Simulation summary

* Hf6FeAl2 (P-62m): r²SCAN Hf 5d orbital occupancy per atom 3.0, occupied Hf 5d band centre relative to EF -1.63 eV, Fe 3d orbital occupancy per atom 6.9, occupied Fe 3d band centre relative to EF -1.88 eV, Al 3p orbital occupancy per atom 2.4, occupied Al 3p band centre relative to EF -2.27 eV
* body-centered orthorhombic beryllium hydride: r²SCAN H 1s orbital occupancy per atom 1.0, occupied H 1s band center relative to the valence band maximum -2.04 eV
* ZnRuMnNb (#216): r²SCAN Nb 4d orbital occupancy per atom 4.5, occupied Nb 4d band centre relative to EF -2.65 eV, Mn 3d orbital occupancy per atom 5.6, occupied Mn 3d band centre relative to EF -3.02 eV, Ru 4d orbital occupancy per atom 7.5, occupied Ru 4d band centre relative to EF -2.63 eV
* PtPdRhNi (#119): r²SCAN Pt 5d orbital occupancy per atom 8.9, occupied Pt 5d band centre relative to EF -3.54 eV